{"compound": "Co", "space_group": "Fm-3m", "system": "adsorbed atomic F on the (111) surface, unreconstructed, with the B step (close-packed, with a triangular microfacet), on the vicinal (332) surface with terraces 11.3 Å wide, one F per 7.3 Å of step, with F at the step, bonded to 2 Co of the step's edge", "method": "r2SCAN+rVV10 on rescaled PBEsol geometries", "atomic magnetic moment of fluorine [Bohr magnetons]": 0.1}